DFT results

Within r²SCAN+U and HSE06, Sr2CoSbO6 [C2/m] is found to have a highest polar longitudinal optical phonon frequency of 778 cm⁻¹.
Within r²SCAN, Ba2IrNbO6 [Fm-3m] is found to have a highest polar longitudinal optical phonon frequency of 701 cm⁻¹.
VP2O7 [Fdd2] was studied in r²SCAN+U and HSE06, where its highest polar longitudinal optical phonon frequency equals 1368 cm⁻¹.
Within r²SCAN+U and HSE06, CaLaFeWO6 [P1] is found to have a highest polar longitudinal optical phonon frequency of 765 cm⁻¹.
Within r²SCAN and HSE06, Ba2CaCu2HgO6 (Hg1212) is found to have a highest polar longitudinal optical phonon frequency of 671 cm⁻¹.
Within r²SCAN, Ba2TiO4 [P21/c] is found to have a highest polar longitudinal optical phonon frequency of 822 cm⁻¹.
Sr3Fe2TeO9 [P-3c1] was studied in r²SCAN+U and HSE06 (remark: has imaginary modes), where its highest polar longitudinal optical phonon frequency equals 767 cm⁻¹.
Within r²SCAN, BaCu2SiSeS3 [P1] is found to have a highest polar longitudinal optical phonon frequency of 533 cm⁻¹.